DFT results

When the (100) surface of KAgInCl6 [C2] (3.5 Å film) is calculated with r2SCAN+SOC, the DOS within ~0.2 eV of E_F is 0.217 states/eV per atom.
When Ti3Mo5 [Im-3m] is calculated with GGA-PBEsol, the DOS within ~0.4 eV of E_F is 1.169 states/eV per atom.
When Zn2Hg2SeTe3 [Cm] is calculated with GGA-PBEsol, the lattice parameter a is 7.566 Å, the length of lattice vector b is 4.376 Å, the length of lattice vector c is 14.43 Å, the mass per unit volume is 6.908 g/cm^3, the nearest-neighbor distance averaged over all atoms is 2.644 Å and the average distance between Se and its 4 nearest neighbours is 2.668 Å.
When Rh2In2Sn [P-3m1] is calculated with HSE, the DOS within ~0.2 eV of E_F is 0.341 states/eV per atom.